rev-vdW-DF2 predicts that CaIn₂Sb in No. 123 has a mean atomic volume of 27 Å³/atom.